Simulation summary

Compound, Space group, Functional, net magnetization [μB per atom]
Ni8Cd2Zn5Al2, I4/mmm, r2SCAN, 0.00